| Crystal | Space group | Case | Theory | Volume [Å³ per atom] |
|---|---|---|---|---|
| Ca$_{2}$Cd$_{3}$Cu$_{2}$ | C2/m, no. 12 | - | DFT (PBEsol) | 20.8 |
| Al3B3Sb4As2 | P3m1 | -1.6% biaxial strain in the (0001) plane | r2SCAN+SOC | 21.3 |